Computed values

Formula  Method  ΔE vs. initial structure [eV]
Si: silicon with 3 N added, in charge state +1, structure 472684  Ours   (PBEsol)  -3.95